| formula | space group | case | method | remark | result |
|---|---|---|---|---|---|
| tetragonal Cd<sub>2</sub>SeS | No. 115 | 3:3 superlattice | PET-OMat-S (machine-learned potential) | - | volume 28.0 Å³ per atom |
| MgHfIrZn | F-43m | - | DFT (PBEsol) | - | volume 16.3 Å³ per atom |
| monoclinic YSc<sub>2</sub>AlInN<sub>5</sub> | No. 8 | - | r2SCAN meta-GGA | - | mean electronic relative permittivity 7.886; long-wavelength refractive index (mean over directions) 2.808 |
| monoclinic Zr<sub>3</sub>Ir<sub>6</sub>Fe<sub>2</sub>Co | No. 12 | - | DFT (PBEsol) | - | volume 14.6 Å³ per atom |
| orthorhombic InSnF<sub>5</sub> | No. 71 | biaxial ε<sub>∥</sub> = +0.75%, (001) plane | r2SCAN meta-GGA | - | energy relative to the unstrained cell 0.710 meV/atom; mean in-plane stress, positive in tension 0.724 GPa |
| orthorhombic NbTaB<sub>2</sub> | No. 26 | - | HSE06 hybrid DFT | - | calculated band gap 0.00 eV |
| tetragonal Rb<sub>2</sub>CaMgAs<sub>2</sub> | No. 115 | lattice parameters set to Rb<sub>2</sub>CaMgSb<sub>2</sub> values | DFT (PBEsol) | - | lowest optical phonon at the zone centre (negative if imaginary) 45.96 cm⁻¹ |
| L12 CrPd<sub>3</sub> | No. 221 | - | MACE-MPA-0 (machine-learned potential) | not the ground state | volume 15.1 Å³ per atom |